Calculated properties

NiAuSn8 in #21 by RPBE (remark: doubtful: it includes the strain energy of another functional's geometry) => E_form 0.0 eV/atom
Cd2Hg2S3Se in #156, +1% biaxial strain parallel to (10-10) by PET-OMat-S (machine-learned potential) => ΔE vs. the undeformed cell 1.203 meV per atom, mean biaxial stress (tension positive) 0.703 GPa
GaBNP in #156, pressurized to 5 GPa by MACE-MPA-0 (machine-learned potential) => volume per atom 12 Å³/atom
Bi (bismuth) in #129, pressurized to 1 GPa by GGA-PBEsol => near-Fermi-level density of states (DOS, window half-width ≈ 0.2 eV) 0.550 states/eV per atom
GaAl2PAs2 in #44 by GGA-PBE => cell parameter a 4.005 Å, b-axis lattice constant 12.00 Å, c 5.655 Å, crystal density 3.721 g/cm3, ⟨dNN⟩ 2.418 Å
ordered Mg0.25Zn0.75O in #156, -1% biaxial strain parallel to (0001) by GGA-PBE => ΔE vs. the undeformed cell 1.732 meV per atom, mean biaxial stress (tension positive) -2.130 GPa
ScInAl2O6 in #146 by GGA-PBEsol => computed lowest direct bandgap 3.477 eV
cubic perovskite BaMoO3 by MS2 => near-Fermi-level density of states (DOS, window half-width ≈ 0.2 eV) 0.383 states/eV per atom